Simulation summary

O'3-NaNiO2 (C2/m), gap: G0W0, wavelength: 248, period: 100, width: 30, height: 150; r2SCAN+U with the gap of VASP's G0W0@r2SCAN, with independent particles; film's refractive index n at 248 nm: 1.69; film's extinction coefficient k at 248 nm: 1.23
rhombohedral aluminum carbide, gap: G0W0, wavelength: 248, period: 100, width: 30, height: 150; r2SCAN with the gap of G0W0@r2SCAN, with independent particles; film's refractive index n at 248 nm: 3.69; film's extinction coefficient k at 248 nm: 0.58
Bi3O2S3 (I4/mmm), gap: G0W0, wavelength: 248, period: 100, width: 30, height: 150; r2SCAN+rVV10 with the gap of G0W0@r2SCAN, with independent particles; film's refractive index n at 248 nm: 2.99; film's extinction coefficient k at 248 nm: 1.96
ScZr₃ (#221), gap: HSE06, wavelength: 248, period: 100, width: 30, height: 150; PBEsol, with independent particles; film's refractive index n at 248 nm: 1.00; film's extinction coefficient k at 248 nm: 2.66